Simulation summary

According to r²SCAN, Mo2TcSi (102) (P4_2/mmc) has a vacuum work function of 4.48 eV.
At the r²SCAN level, Cd2Si3Se7S (P1) shows a mass density of 4.29 g/cc, an energy relative to competing phases of 33 meV/atom and an E_coh per atom of 3.42 eV per atom.
According to r²SCAN, the (102) surface of ZnTaO3 (P-1) has an ionisation energy of 5.89 eV.
According to r²SCAN+rVV10, Ca2PbS3 (P-3m1) has a minimum energy spacing between the highest and second-highest valence bands near the band edge of 0.83 eV, a hole effective mass in the lightest direction of 0.57 m_0, a m_h* along the heaviest direction of 1.44 m_0, an abs(E_v↑ − E_v↓) of 0.00 eV, an energy separation to the next band at the valence band maximum of 1.14 eV and a mean effective mass m* of the heavier charge carrier of 1.07 m_0.